Calculations on Cu(0.15% Zr) with Σ5(310) grain boundaries and 160 nm grain size with PBE activation and segregation energies in a Korhonen-type stress, solute and void model yield a log10(lifetime in hrs) of 6.40.
Calculations on Cu(0.15% Nb) with Σ5(310) grain boundaries and 90 nm grain size with PBE activation and segregation energies in a Korhonen-type stress, solute and void model yield a log10(lifetime in hrs) of 6.42.
With our DFT code (PBE) with saddles, we obtain for 10 nm thick TiN with Σ5(310) grain boundaries decorated with both Si and Cl a log10(lifetime in hrs) of 3.08, a Cu solution energy of 0.473 eV, a migration barrier of copper of 1.21 eV and a GB energy of -0.885 J/m².
Calculations on Cu(0.14% Sn) alloy with 100 nm grains separated by Σ5(100) twist boundaries with PBE activation and segregation energies in a Korhonen-type stress, solute and void model yield a log10(lifetime in hrs) of 2.72.
Calculations on Cu with 0.22% Y, 60 nm grains and Σ5(310) boundaries with PBE activation and segregation energies in a Korhonen-type stress, solute and void model yield a log10(lifetime in hrs) of 3.10.
With PBE activation and segregation energies in a Korhonen-type stress, solute and void model, we obtain for Cu(0.4% Nb) with Σ5(310) grain boundaries and 30 nm grain size a log10(lifetime in hrs) of 6.38.
With PBE activation and segregation energies in a Korhonen-type stress, solute and void model, we obtain for Cu with 0.155% In, 80 nm grains and Σ5(310) boundaries a log10(lifetime in hrs) of 4.22.
Calculations on 4 nm thick TiN with Σ5(210) grain boundaries decorated with both Zr and Cl with VASP (PBEsol), unrelaxed yield a log10(lifetime in hrs) of -0.35, a Cu solution energy of 0.252 eV, a migration barrier of copper of 0.973 eV and a GB energy of 1.79 J/m².